DFT (PBEsol) gives monoclinic ordered In0.5Al0.5N [Cm] (Cm-type order, 54% pairs of dissimilar atoms) a density of 5.496 g/cm^3, a mean nearest-neighbour distance of 1.956 angstrom, an a-axis lattice constant of 10.74 angstrom, a b lattice parameter of 6.629 angstrom, a c-axis length of 7.859 angstrom and a conventional-cell β of 132.8 degrees. DFT (PBE) gives cubic ordered CdSe0.75S0.25 [P-43m] (-0.5% equibiaxial strain in (001)) a density of 5.187 g/cm^3, a mean nearest-neighbour distance of 2.622 angstrom, a minimum first-shell distance around Se of 2.675 angstrom, a maximum distance from Se to its first-shell neighbors of 2.675 angstrom and a lattice strain perpendicular to the (001) planes of 0.697 %. DFT (PBEsol) gives tetragonal CrFeCo3Cu3 [P-4m2] a density of 9.104 g/cm^3, a mean nearest-neighbour distance of 2.466 angstrom, an a-axis lattice constant of 3.505 angstrom, a c-axis length of 7.058 angstrom and a mean distance between the chromium site and the 12 closest atoms of 2.473 angstrom. r2SCAN meta-GGA predicts that orthorhombic Ba2CdGeO5 [Pmm2] has a density of 5.902 g/cm^3, a mean nearest-neighbour distance of 2.115 angstrom, an a-axis lattice constant of 4.068 angstrom, a b lattice parameter of 8.458 angstrom, a c-axis length of 4.413 angstrom and a mean distance between the cadmium site and the 4 closest atoms of 2.121 angstrom.